Calculated properties

r2SCAN meta-GGA predicts that the (100) surface of Pb2SSe (P4/nmm) (13.0 Å film) has a surface formation energy of 0.29 J/m^2. r2SCAN meta-GGA gives orthorhombic Bi₂BaO₆ (Fddd) a formation energy of -1.47 eV per atom. r2SCAN+rVV10 gives a neutral aluminum monovacancy (site 3 of 3) in monoclinic Al₃Sc₄N₇ (Cm) (42-atom cell, from the pure elements) a ΔEf of 7.94 eV. DFT (PBEsol) predicts that the (100) surface of GdRuSi (P4/nmm) (8.3 Å film) has a work function Φ of 3.69 eV. PET-OMat-S (machine-learned potential) predicts that Nb2CrMn (Fm-3m) has a lowest q = 0 optical phonon frequency ν_opt (minus sign if imaginary) of 228.6 cm^-1. SevenNet-0 (machine-learned potential) gives substitutional cadmium on the aluminum site in tetragonal Al₂NiNb (P4/mmm) (1 in 16) a substitution energy E_sub of 1.35 eV. DFT-LDA gives the (010) monoclinic Al₂In₃NP₄ surface (Cm) (7.8 Å film) a calculated Eg (direct) of 1.401 eV. SevenNet-0 (machine-learned potential) predicts that tetragonal Co₂CsP₂ (I4/mmm) has a V/N of 20.3 Å3/atom.